Simulation summary

According to GGA-PBEsol, Mg4ZnO5 (C2/m) has a CBM effective mass of 0.32 mₑ.
At the PET-OMAD-S (machine-learned potential) level, InGa2As2Sb (P3m1) shows a second-order elastic constant C44 of 24.93 GPa.
At the GGA-PBE level, an isolated sheet of orthorhombic ZrTiN2I2 (Pmm2) (2-layer-thick film) (remark: doubtful) shows an ionization potential (IP) of 5.31 eV.
According to r2SCAN meta-GGA, Ag_Li (site 1 of 2) in hexagonal Li6CuAl intermetallic (P-6m2) (dopant: Ag, 8.33%) has an average distance from the dopant site to its 12 nearest neighbors of 2.802 Å and a ΔV/V (per-atom volumes) of -2.789 %.
At the PW91 level, the (001) surface of monoclinic scandium lutetium oxide ScLuO3 (C2/m) (17.6 Å thick film) shows an electron affinity (EA) of 2.37 eV.
At the GGA-PBEsol level, the (010) surface of orthorhombic PtPdGeSi (Pmc21) (12.2 Å thick film) shows a work function φ of 4.36 eV.
At the GGA-PBE level, a (11-20) slab of scandium yttrium nitride ScYN2 (approximately 8 Å thick, with Al on the outermost Sc sites) shows an electron affinity (EA) of 1.96 eV.
According to GGA-PBEsol, monoclinic AgIn intermetallic (Pm) has an electronic density of states near the Fermi level (within about 0.4 eV) of 0.307 states/eV per atom.
According to GGA-PBE, stannite Cu2HgSnS4 has an a of 5.653 Å and a unit-cell parameter c of 11.06 Å. Experimentally, Cu2HgSnS4 (I-42m) has a = 5.566 Å (tetragonal).
According to PET-MAD-S 1.6 (machine-learned potential), the (010) surface of monoclinic indium gallium antimonide In3GaSb4 (Cm) (11.5 Å thick film) has a surface energy σ of 0.47 J/m².
At the MEAM (force field) level, monoclinic MnFe3 intermetallic (C2/m) shows a lowest zone-center optical phonon frequency (negative if imaginary) of 103.4 1/cm.
At the GGA-PBEsol level, monoclinic bismuth sulfide BiS2 (C2/m) shows a ΔHf of -0.33 eV/atom.
According to r2SCAN meta-GGA, rhombohedral Ni4AuCuSn2 intermetallic (R-3m) has an a of 4.249 Å and a unit-cell parameter c of 21.05 Å.
At the GGA-PBE level, Cu_Mn in thortveitite-type Mn2V2O7 (1-in-6 replacement) (remark: not the ground state) shows an a of 7.110 Å, a unit-cell parameter b of 8.425 Å, a unit-cell parameter c of 5.095 Å, an average distance from the dopant site to its 6 nearest neighbors of 2.313 Å and a ΔV/V (per-atom volumes) of 3.853 %.
According to PET-OMat-S+D3(BJ) (machine-learned potential), V_Bi^{×} (site 2 of 2) in monoclinic Bi2Sb2SeTe5 (Cm) (relative to the pure elements, supercell of 30 atoms) has a ΔEf of 1.99 eV.
According to PBE+D3(BJ), an isolated sheet of α-SnO (P4/nmm) (3-layer-thick film) has an average nearest-neighbor distance of 2.237 Å, a thickness d from the bottommost to the topmost atom of 11.91 Å and a mean interlayer d-spacing of 4.783 Å.